Compound & Space group & Case & Method & Remark & Result \\
\hline
non-crystalline In–Ga–Zn oxide with [In]:[Ga]:[Zn] = 10:1:1 & - & O atom (bonded to 2 In and 1 Zn; to 3 In and 1 Zn without the defect; 3.04 Å from the defect) at an O vacancy holding two H (charge 0; as two H on metals; the missing O was bonded to 3 In and 1 Ga; nearest metals Ga at 1.8 Å, In at 2.3 Å, In at 2.4 Å, In at 2.5 Å and In at 3.6 Å) & LAK on r²SCAN geometries & such values missed their lab check; a learned potential made the glass; includes a lasting rearrangement of the glass & C_Q (e²qQ/h) of ¹⁷O 1.50 MHz \\
Al2SbAs & P-4m2 & Be on Al's site, an ordered alloy, with the pure elements as reservoirs & r²SCAN+rVV10 with HSE06 band edges & not checked against measurements & formation energy ΔEf with the Fermi level at the center of the bandgap 0.89 eV; lowest-formation-energy charge state at midgap -1 e \\
wurtzite AlN:Si with 6.25% cation-site substitution and 2.08% of cation sites vacant for charge compensation & - & (0001) film with εxx = εyy = +2% in the film plane, one Al44Si3N48 SQS supercell, all dipoles reversed together via the layered hexagonal structure & DFT (r2SCAN) & not checked against measurements & barrier height for polarization switching 278.4 meV per formula unit; energy of the switched state relative to the initial state, with the dopant sites unchanged -0.3 meV per formula unit; spontaneous polarization Ps (half the switched charge along c) 127.3 μC/cm² \\
OH-terminated α-cristobalite SiO2(101) with 4.9 single Si-OH groups per nm² & - & band of the Si-O stretch of OH bonded to Mg and Si (3 modes per cell) at the reacting site after the step Mg-O-H* + HfCl4 → Mg-O-HfCl3* + HCl (earlier: MgCp2 binds at O-H and loses Cp as CpH, then H2O replaces the grafted group's Cp with OH, releasing CpH), cell area 1.6 nm² & DFT (PBEsol) & not checked against measurements; the product may have lower forms & IIR per cell (E ⊥ surface) 190 km/mol \\
tetragonal Pt2Si & I4/mmm, No. 139 & (011)[11-1] shear loading, all other σij = 0 & DFT (r2SCAN) & this method missed its lab check & ratio of ideal shear strength to shear modulus 0.052 \\
gas-phase reaction Si(OCH3)4 + CH3SH → Si(OCH3)3(SCH3) + CH3OH & - & - & ωB97M-V//ωB97X-D3(BJ) & - & ΔH_rxn at 298 K 58.3 kJ mol⁻¹; molar Gibbs energy change on reaction at 100 °C and a pressure of 1 bar 55.1 kJ mol⁻¹; molar Gibbs energy change on reaction at 200 °C and a pressure of 1 bar 54.1 kJ mol⁻¹; molar Gibbs energy change on reaction at 300 °C and a pressure of 1 bar 53.1 kJ mol⁻¹; molar Gibbs energy change on reaction at 400 °C and a pressure of 1 bar 52.1 kJ mol⁻¹ \\
a single Hf adatom at a B step (with a triangular microfacet) of Ir(111) & - & - & DFT (PBEsol) & - & E(step foot) − E(terrace) -1.018 eV \\
rocksalt-structured MgO/CaO superlattice with (111) interfaces & - & layers 3 and 1 cation planes thick, unstressed R-3m cell, pseudo-cubic axes ordered a ≤ b ≤ c & PBEsol on r²SCAN+rVV10 geometries & not checked against measurements & mean Born effective charge Z*aa of O -2.10 e; mean O BEC along b -2.10 e; mean Z*cc(O) -2.10 e \\
single Sc atom on freestanding monolayer 1H-WSe2 with one W and its six coordinating Se atoms removed & - & - & rev-vdW-DF2 on r²SCAN+rVV10 geometries & not checked against measurements; the empty opening is metastable; leaving the opening costs more & activation energy for penetration of the sheet from its lowest-energy site 0.43 eV \\
vacuum-separated Hf0.5Zr0.5O2 (001) slab containing 2 cation layers and constructed from the monoclinic structure (space group P21/c) & - & Hf/Zr in alternate layers, double-sided adsorption, 2 H2O per side, cell area 27 Å² & HSE06 on r²SCAN+rVV10 geometries & not checked against measurements & energy with respect to the bulk monoclinic (P21/c) phase and isolated H2O at 0 K 23.0 meV per cation \\
zinc-blende GaAs & - & V_As-Si_Ga pair, charge +1, spin 1/2, about Cs symmetry, nucleus: As with 1 Si at 2.39 Å and 3 Ga at 2.48 to 2.49 Å, 2.39 Å from the atom with the most spin, mean of 2 alike & PBEsol on HSE06 geometries & this charge is never the stable one & ⁷⁵As NQCC 50.9 MHz; Voronoi atomic spin population ρ 0.050 electrons \\
hexagonal Pd2Si & P-62m, No. 189 & Zr_Si defect, lowest-energy inequivalent site & optB86b-vdW on r²SCAN geometries & not checked against measurements & dissolution energy of Zr with elemental bulk Zr and Si as reference states 0.50 eV \\